Compound  System  Functional  Remark  Out-of-plane polar cation-anion offset in cation plane 2 [Å]  Out-of-plane polar cation-anion offset in cation plane 3 [Å]  Out-of-plane polar cation-anion offset in cation plane 4 [Å]  Out-of-plane polar cation-anion offset in cation plane 5 [Å]  Out-of-plane polar cation-anion offset in cation plane 6 [Å]
a shorted capacitor of polar (Pca21) Hf0.5Zr0.5O2 (111) between Ir(111) electrodes  6 cation planes thick, ordered alloy, fcc Ir strained to fit the film, abrupt single-domain model, polarization counted from cubic fluorite, with 1 O removed for each outermost cation at its top interface, polarized away from the top interface, planes counted from the interface that the polarization points away from  r²SCAN+rVV10  not checked against measurements  0.20  0.20  0.20  0.19  0.26